First-principles data

* ScCuMn₂S₄ (space group P4/mmm), at 2 GPa: GGA-PBE change in volume -2.454 %
* Sc₂AlBN₄ (space group Pm): GGA-PBE (remark: doubtful: the gap is so narrow that the bands may be inverted) hole mass (harmonic mean over directions) 1.938 m_e